Calculated properties

According to RPBE on r2SCAN geometries, solute Os atoms in Mo1 N1 (space group Pnma, no. 62) (rich limits from the elemental reference phases or the onset of spontaneous vacancy formation, neglecting secondary compound phases) (remark: not checked against measurements; the perfect host can distort, which makes this less sure; this route is in doubt) has an equilibrium Ea for interstitial diffusion from the ground-state site, Mo-rich of 7.88 eV and an equilibrium Ea for interstitial diffusion from the ground-state site, N-rich of 8.32 eV.

At the r2SCAN+rVV10 level, an AlGaS₂Se monolayer of the α-In₂Se₃ structure type, stacked S-Al-Se-Ga-S upward from the bottom (AbCaB structure with sixfold metals and centred central anion on the polar form's lattice, measured from the polar form whose fourfold metal lies below) (remark: not checked against measurements) shows an energy difference ΔE with respect to the polar phase of 55.97 meV per 5-atom cell.

According to r2SCAN on HSE06 geometries, a Rh-for-Si substitution in 4H-SiC (4H polytype, charge -1, spin 1, on the hexagonal site of Si, about Cs symmetry, nucleus: C with 4 Si at 1.87 to 1.89 Å, 4.77 Å from the atom with the most spin, mean of 4 alike) (remark: the ground state is unsure) has a ∫(ρ↑ − ρ↓) dV over the atom's Voronoi cell of 0.017 electrons.

At the ωB97M-V//ωB97X-D3(BJ) level, the gas-phase ligand exchange MoO2(acac)2 + BH3 → MoH(O)2(acac) + BH2OC(CH3)(CHC(CH3)(O)) (acac: acetylacetonate) (remark: not checked against measurements) shows a H(TS) − ΣH(isolated starting reactants) at 298 K for step 2 of 2 on the singlet path of -13.5 kJ mol⁻¹.